We ran r2SCAN on Zr3Ni4Sb2As2 (space group I-42m, no. 121) and found that its enthalpy of formation is -0.74 eV per atom. When Na2Li3CuO4 (space group C2/m, no. 12) is calculated with HSE06, the theoretical smallest valence-to-conduction band separation at the same k-point is 3.14 eV and the theoretical fundamental gap including spin–orbit effects is 2.58 eV. We ran r2SCAN on MoCo2Ge3 (space group Pmc21, no. 26) and found that its bare plasma frequency ω_pl is 1.86 eV, its v_F,rms is 2.30 ×10⁵ m/s, its ρ_0λ product is 35.5 ×10⁻¹⁶ Ω m², its smallest principal plasma frequency is 0.50 eV, its largest intraband plasma frequency is 2.64 eV and its ρλ along the most favorable axis is 18.4 ×10⁻¹⁶ Ω m². When Sc2MgIr4Ga (space group P4/mmm) is calculated with r2SCAN, the volume-normalized absorption cross section of a small nanosphere in water (400–700 nm) is 17 μm²/μm³ and the volume-normalized absorption cross section of a small nanosphere in water (700–1350 nm) is 4.9 μm²/μm³. When RbTlIBr (space group P4/mmm) is calculated with r²SCAN+rVV10, the EFG V_zz (Rb) is 0.43 ×10²¹ V/m², the Rb-site field-gradient asymmetry parameter is 0.00, the magnitude of the Rb quadrupole coupling constant is 1.39 MHz, the highest nuclear quadrupole resonance frequency of rubidium is 0.697 MHz, the EFG V_zz (Tl) is -9.40 ×10²¹ V/m² and the Tl-site field-gradient asymmetry parameter is 0.00. When YPd3Sb2 (space group C2/m, no. 12) is calculated with r2SCAN, the V/N is 20.3 Å³ per atom. When monoclinic SrNb2O6 is calculated with r2SCAN, the number of electrons in occupied 4d states per Nb atom is 2.5, the centre of gravity of the occupied Nb 4d states with respect to the top of the valence band is -3.29 eV, the number of electrons in occupied 2p states per O atom is 4.9 and the centre of gravity of the occupied O 2p states with respect to the top of the valence band is -1.90 eV. When LaAcSn6 (space group P4/mmm) is calculated with r2SCAN, the V/N is 28.6 Å³ per atom. When KLaTi2O6 (space group C2/c, no. 15) is calculated with r2SCAN, the electron DOS mass m_de is 7.8 mₑ, the conduction band effective density of states N_c at 300 K is 5.5e+20 per cm³, the energy distance from the lowest conduction band to the next is 0.00 eV, the m_h* is 5.7 mₑ, the density of states effective mass of holes is 6.9 mₑ and the effective density of states for holes at T = 300 K is 4.6e+20 per cm³. We ran r²SCAN+rVV10 shifted to the HSE06 gap on C32H32Br2N4Pd (space group P-1) and found that its n(589 nm) at 10° from the a axis is 1.73, its refractive index n at 24° from [010] (λ = 589 nm) is 1.79 and its refractive index at 589 nm at 16° to the c axis is 1.93. We ran r2SCAN on KNaNb2O6 (space group Pm, no. 6) and found that its Bader partial charge averaged over K sites is 0.84 e, its Bader partial charge averaged over Na sites is 0.91 e, its Bader partial charge averaged over Nb sites is 2.86 e and its Bader partial charge averaged over O sites is -1.25 e. When Cs3MoCl6 (space group P-31c, no. 163) is calculated with r²SCAN+U+rVV10, the magnetic moment on the molybdenum atom is 2.18 μB.